DFT results

[detailed balance with unit sticking on rev-vdW-DF2] CH3CCH adsorbed on C49 TiSi2(021) with Si termination (a < c < b setting) (remark: this method missed its lab check on binding energies): log10 of the desorption rate constant in s⁻¹ (200 °C) = -5.2, log10 of the desorption rate constant in s⁻¹ (300 °C) = -1.2, log10 of the desorption rate constant in s⁻¹ (400 °C) = 1.6